Calculated properties

Within r2SCAN, the (102) facet of Ga₂SiTe (I4̄2d) is found to have a surface energy σ of 0.72 J/m^2.
Within r2SCAN, the (21̄1̄2) facet of SrGeTeO₆ (P312) is found to have a surface energy σ of 1.03 J/m^2.
The (001) facet of Ba₂Cu₂O₅ (Pna2₁) was studied in r²SCAN+U+rVV10, where its surface energy σ equals 0.62 J/m^2.
The (0001) surface of brucite Mg(OH)2 (P-3m1) was studied in r²SCAN+rVV10, where its surface energy σ equals 0.30 J/m^2.
The (101̄0) facet of Mn₅Co₆Ga (P3̄m1) was studied in r2SCAN, where its surface energy σ equals 2.47 J/m^2.
Within r²SCAN+rVV10, the (12̄1) facet of PdSe₄S₂I₂ (P1̄) is found to have a surface energy σ of 0.28 J/m^2.
The (201̄) facet of Bi₂O₂(SO₃) (P1) was studied in r2SCAN, where its surface energy σ equals 0.41 J/m^2.
The (001) facet of F (fluorine) (Cmce) was studied in r²SCAN+rVV10, where its surface energy σ equals 0.11 J/m^2.
The (10-2) surface of C2Te2F6 (P21/c) was studied in r²SCAN+D4, where its surface energy σ equals 0.09 J/m^2.
Within r2SCAN, the (210) facet of Heusler LiNi₂Ge (spin-unpolarized) is found to have a surface energy σ of 1.50 J/m^2.
The (101) surface of MnRh4 (I4/m) was studied in r2SCAN, where its surface energy σ equals 2.46 J/m^2.
The (104) surface of LaTi2Ir2 (I4/mmm) was studied in r2SCAN, where its surface energy σ equals 1.70 J/m^2.
The (010) surface of K3SiTe3 (C2/m) was studied in r2SCAN, where its surface energy σ equals 0.23 J/m^2.
The (201) surface of TiW7 (P4/mmm) was studied in r2SCAN, where its surface energy σ equals 3.70 J/m^2.
The (010) facet of C₁₄H₁₂N₄S₂F₂ (P1̄) was studied in r²SCAN+rVV10, where its surface energy σ equals 0.12 J/m^2.
The (0001) surface of Y3CuSnSe7 (P63) was studied in r2SCAN (remark: may be polar), where its surface energy σ equals 0.63 J/m^2.
Within r2SCAN, the (101) facet of CoInSn (Pnma) is found to have a surface energy σ of 0.69 J/m^2.
The (201̄) facet of monoclinic Cr₅Te₈ was studied in r2SCAN, where its surface energy σ equals 0.36 J/m^2.
The (010) surface of Rb2NaAu7 (Cmmm) was studied in r2SCAN, where its surface energy σ equals 0.51 J/m^2.
The (101) facet of Ba₂CaSbO₅F (I4mm) was studied in r2SCAN, where its surface energy σ equals 0.99 J/m^2.
The (512̄) facet of CuMnGaS₃ (Cm) was studied in r2SCAN, where its surface energy σ equals 0.57 J/m^2.
Within r²SCAN+rVV10, the (112̄3) facet of Li₃TbTe₃ (R3̄) is found to have a surface energy σ of 0.41 J/m^2.
The (101) surface of Ag2ZnSiTe4 (I-4) was studied in r²SCAN+rVV10, where its surface energy σ equals 0.41 J/m^2.
The (111) facet of Ti₅In₄Al (P4/mmm) was studied in r2SCAN, where its surface energy σ equals 1.37 J/m^2.
The (02-21) surface of Ca2Pd3Cu (R-3m) was studied in r2SCAN, where its surface energy σ equals 1.20 J/m^2.
Within r2SCAN, the (110) surface of NaIn8 (I4/mmm) is found to have a surface energy σ of 0.35 J/m^2.
The (221̄) facet of Sb₂C₄O₅F₁₂ (C2/c) was studied in r²SCAN+D4, where its surface energy σ equals 0.08 J/m^2.
Within r²SCAN+rVV10, the (103) facet of MgAl₂SiN₄ (I4̄2m) is found to have a surface energy σ of 3.10 J/m^2.
Within r2SCAN, the (100) facet of gamma′-trinickel aluminide is found to have a surface energy σ of 2.46 J/m^2.
The (130) facet of Ca₂BiO₂(AsO₄) (Cmc2₁) was studied in r2SCAN, where its surface energy σ equals 0.62 J/m^2.
Within r2SCAN, the (301) facet of CaAg₉Al₂ (I4₁/amd) is found to have a surface energy σ of 1.00 J/m^2.
The (001) facet of Ba₂Ru₂O₇ (Ima2) was studied in r2SCAN (remark: may be polar), where its surface energy σ equals 0.64 J/m^2.